Formula, Case, Functional, Remark, Result
surface-bound Al(CH3)ClF on aluminum-terminated Al3Ti(110), -, r2SCAN+rVV10//rev-vdW-DF2, the same calculation in rev-vdW-DF2 missed its lab check, "adsorption energy E_ads (negative = bound) -1.99 eV; ΔEf (vs. Al(s), CH4(g), HCl(g), HF(g), H2(g)) -3.77 eV"
amorphous Si3N4 with 4.3 F and 4.3 NH per nm², "reaction N-H* + SiMe3(NMe2) → N-SiMe3* + HNMe2 (SiMe3(NMe2) = (dimethylamino)trimethylsilane), 1.16 nm² cell, gas at 10 Pa", transition-state theory on r2SCAN+rVV10, this method missed its lab check on sticking probabilities; its edge-sharing tetrahedra may be unusually reactive; one patch of a glass that a learned potential made; the slab has a lower form, "log10(net TOF / s⁻¹) at 150 °C, without competing reactions -8.5; log10(net TOF / s⁻¹) at 250 °C, without competing reactions -7.3; log10(net TOF / s⁻¹) at 350 °C, without competing reactions -6.5; log10(net TOF / s⁻¹) at 450 °C, without competing reactions -5.9"
H-doped 180° (010) domain wall (H on the O site) in the polar orthorhombic Pca2_1 phase of HfO2, "defect with charge +1 at (0.25, 0.75, 0.25) of the nonpolar parent unit cell, 3-coordinate oxygen site, one per 53 Å² of a Pbca-like wall that reverses the tetragonal pattern and keeps the polar layers in register", r2SCAN+rVV10, -, "smallest H bond length, most stable domain-wall configuration 2.10 angstrom; AIM charge of H (Bader partitioning) at its optimal site at the domain wall -0.65 e; shortest H bond length in the preferred domain 2.10 angstrom; Bader charge of H in its preferred domain -0.65 e"
CHCCHC(C)CHC(a) → CCHC(C)CHC(a) + CH(a) on the ruthenium (10-11) surface, -, RPBE//rev-vdW-DF2, -, activation energy from the adsorbed reactant 0.65 eV